DFT results

a-SiCN:H with 39 at.% H (modeled as Si₃₆N₂₂C₂₈H₅₄), reaction Si-H + H2 → Si-H + H2 of one molecule with one Si-H bond, at one 1.5 Å bond picked as typical, with the attacked Si bonded to 1 H, 1 N and 2 C, and the leaving H to 1 Si / r2SCAN+rVV10 (remark: this method missed its lab check on reaction energies; the glass is a bond-switching model; an exchange, so it measures only a rearrangement of the glass) / reaction energy (relative to the gas-phase molecule and pristine glass, by-product in the gas phase, negative if exothermic) 0.00 eV
polar orthorhombic (Pca21) HfO₂ with Sr on 3.12% of the cation sites and compensating vacancies on 1.56% of the O sites, (111) film at +3% biaxial strain, one quasi-random Hf31SrO63 cell / r2SCAN+rVV10 (remark: not checked against measurements) / mean static dielectric constant at fixed strain 25.8 / low-frequency dielectric constant along the growth direction at constant strain 23.5 / mean high-frequency relative permittivity 4.65 / static dielectric constant for E ∥ a (long axis), clamped cell 21.2 / static dielectric tensor component ε22 at constant strain 27.1 / ε33^S (static, polar axis c) 29.0
C54-titanium disilicide, titanium-site vanadium / GGA-PBEsol (remark: not checked against measurements) / change in defect formation energy at -1.5% volumetric strain under hydrostatic deformation -64 meV / change in defect formation energy at +1.5% volumetric strain under hydrostatic deformation 62 meV / change in defect formation energy at -2% biaxial strain in the (001) plane -147 meV / change in defect formation energy at +2% biaxial strain in the (001) plane 121 meV / formation energy change ΔE_form (uniaxial stress ∥ [100], -1% strain) -31 meV / formation energy change ΔE_form (uniaxial stress ∥ [100], +1% strain) 28 meV
amorphous-phase HfO₂, θ(F) = 6.7 nm⁻², top Hf atom (originally bonded to 5 F and 1 O) carrying 2 CO, 1.19 nm² cell / r2SCAN+rVV10 (remark: a state may be metastable; one patch of a glass that a learned potential made; the surface is metastable, as it has a lower form) / Hf Bader charge 2.69 e / total ligand charge from Bader analysis 0.07 e / Δz(Hf), outward positive -0.96 Å / shortest hafnium–surface bond length 1.93 Å / number of remaining Hf–surface bonds 5
NiAl (Pm-3m), Zn on Al's site, rich limits set by the pure elements or spontaneous vacancies, ignoring other compounds / PBEsol on r2SCAN geometries (remark: not checked against measurements) / dissolution energy of Zn from bulk Zn (Ni-rich) -0.55 eV / dissolution energy of Zn from bulk Zn (Al-rich) 0.56 eV
the reaction cyclo[C(CH2CH3)(SiI)CHCHCHCH]* → (EtCp)* + SiI* on Ru/Si-terminated CsCl-type RuSi(110) / r2SCAN+rVV10//rev-vdW-DF2 (remark: the same calculation in rev-vdW-DF2 missed its lab check) / intrinsic activation energy of the surface step, from the adsorbed reactant 0.72 eV
neutral loss of OH on electron ionization of gaseous ReO₃(OH) (products: ReO₃⁺ + OH + 2 e⁻) / r2SCAN-D4//ωB97X-D3(BJ) (remark: not checked against measurements) / thermochemical threshold at 0 K 15.18 eV
single Pt atom on S-deficient freestanding monolayer 1T-PtS₂, one S atom removed from the top surface / RPBE on r2SCAN+rVV10 geometries (remark: the same calculation in r2SCAN+rVV10 missed its lab check) / Eb at the lowest-energy site, relative to the free atom (positive = bound) 4.48 eV / saddle-point energy for permeation relative to the free atom -0.77 eV / energy of the most strongly bound site measured from the adatom state on the pristine sheet -1.96 eV / energy relative to an adatom on the pristine sheet at the transition state for passing through 1.76 eV
cubic diamond (carbon), Al_C, charge +1, spin 1, about C3v symmetry, nucleus: C with 3 C at 1.49 to 1.50 Å and 1 Al at 1.81 Å, with the most spin, mean of 3 alike / r2SCAN on HSE06 geometries (remark: probably depends on the cell's size; in a test radical the isotropic part was over 25% off the all-electron value) / isotropic ¹³C hyperfine coupling constant 14.5 MHz / b(¹³C) (where A∥ = a + 2b) 12.1 MHz
a-InGaZnO₄ (low density, 5.53 g/cc), O atom (bonded to 2 In and 1 Zn; 3.54 Å from the defect) at an O vacancy (charge 0; the missing O was bonded to 1 Ga and 3 Zn; nearest metals Zn at 1.7 Å, Ga at 1.8 Å, Zn at 2.2 Å, Zn at 3.3 Å and Zn at 3.5 Å) / LAK on r2SCAN geometries (remark: such values missed their lab check; a learned potential made the glass) / ¹⁷O quadrupolar coupling constant C_Q 4.35 MHz
substitutional F at the O site in a-InGaZnO with In:Ga:Zn = 3:2:1, at an O site originally bonded to Ga at 1.85 Å, Ga at 1.97 Å, In at 2.25 Å, In at 2.63 Å, Fermi level at the conduction band minimum, against ½F2 and ½O2 / HSE06 (remark: a learned potential made the glass; not checked against measurements; one site in one model) / formation energy in charge state +1 -0.49 eV / formation energy in charge state -1 0.75 eV
gaseous SnH3I, name: trihydridoiodotin / ωB97M-V without VV10//ωB97X-D3(BJ) / magnitude of the dipole moment 1.88 D
anti-Th3P4-type La₄Sb₃, r2SCAN structure / HSE06 (remark: without dispersion, so weakly bound layers or chains may lie too far apart) / ballistic conductance per unit area across the (001) plane 0.301 ×10¹⁵ S/m² / ballistic conductance per unit area across the (110) plane 0.290 ×10¹⁵ S/m² / ballistic conductance per unit area across the (111) plane 0.295 ×10¹⁵ S/m²
Ni3Si (Pm-3m), H migration by the interstitial mechanism, no tunneling / RPBE + harmonic transition-state theory on rescaled r2SCAN geometries and vibrations (remark: not checked against measurements) / log₁₀[D(100 °C)/(m² s⁻¹)] -22.0 / log₁₀[D(400 °C)/(m² s⁻¹)] -14.5 / log₁₀[D(800 °C)/(m² s⁻¹)] -11.0 / activation energy for diffusion from the Arrhenius slope at 400 °C 1.25 eV / log₁₀[D₀/(m² s⁻¹)] at 400 °C -5.1
SiH₃F adspecies on the Si termination of tetragonal WSi₂(112) / optB88-vdW//rev-vdW-DF2 (remark: the same calculation in rev-vdW-DF2 missed its lab check on binding energies) / harmonic free energy of adsorption at 10 Pa and 200 °C 0.73 eV / harmonic free energy of adsorption at 10 Pa and 300 °C 0.93 eV / harmonic free energy of adsorption at 10 Pa and 400 °C 1.13 eV
clean (1̄11) surface of monoclinic ZrO₂, ordered monolayer of the sulfonic acid C18H38O3S (R-SO3H → RSO3* + H*, R = octadecyl, H* on a surface anion), 4.51 molecules per nm², 2 per cell / r2SCAN+rVV10 on rev-vdW-DF2 geometries (remark: not checked against measurements) / reaction energy per molecule relative to the uncoated surface and gas-phase molecules (negative = favorable) -3.95 eV